First-principles data

adsorbed HCO on Me-amd-precovered (2.5 nm⁻²) Rh(111), 1.57 nm² cell, Me-amd: N,N'-dimethylacetamidinate by r2SCAN+rVV10//rev-vdW-DF2 (remark: the same calculation in rev-vdW-DF2 missed its lab check on clean surfaces; the slab's lower magnetic state isn't used) -> formation energy (gas-phase references: CH$_4$, H$_2$O, H$_2$) 1.15 eV
gas-phase dissociative ionization e⁻ + W(NtBu)2(NMe2) → W(NtBu)2 + NMe2⁺ (rearranged) + 2 e⁻ by B2GP-PLYP-D3(BJ)//ωB97X-D3(BJ) (remark: not checked against measurements) -> thermochemical onset at 0 K 9.74 eV
Ti in place of Si at the coincidence heterointerface of tetragonal WSi$_2$(110) and Si-terminated zinc-blende (3C) SiC(111), one solute atom per 0.71 nm², matched at 4:9 surface cells, rotated by 0.2°, SiC strained by -1.7% and -2.5% by RPBE (remark: the same calculation in r2SCAN missed its lab check; an idealized interface, with no sites tried inside the SiC; includes a transfer of charge that parted faces wouldn't have) -> Δ(2γ_int) per solute atom in the Rice-Wang model, solute on the SiC fracture surface (negative = embrittling) 1.66 eV
amorphous In-Ga-Zn-O (In:Ga:Zn = 1:2:1), Ga atom (bonded to 4 O; 3.66 Å from the defect) at an O vacancy holding one H (charge +1; as H on metal; the missing O was bonded to 1 In and 2 Ga; nearest metals Ga at 1.6 Å, Ga at 2.8 Å, In at 2.8 Å, In at 2.9 Å and Zn at 3.2 Å) by LAK on r2SCAN geometries (remark: such values missed their lab check; a learned potential made the glass) -> nuclear quadrupole coupling constant C_Q of ⁷¹Ga 14.8 MHz